Simulation summary

Calculations on TlInSSe (No. 123) with DFT (PBEsol) yield a N(E) within ~0.2 eV of E<sub>F</sub> of 0.502 states/eV per atom and a mean Fermi speed of 7.228 10⁵ m/s.

Calculations on zirconium titanium nitride (Zr<sub>2</sub>Ti<sub>3</sub>N<sub>5</sub>) (No. 12) (biaxial ε<sub>∥</sub> = -0.75%, (001) plane) with DFT (PBE) yield a N(E) within ~0.2 eV of E<sub>F</sub> of 0.416 states/eV per atom, a strain-induced change in total energy of 2.087 meV/atom and a mean in-plane normal stress in the tension-positive convention of -4.057 GPa.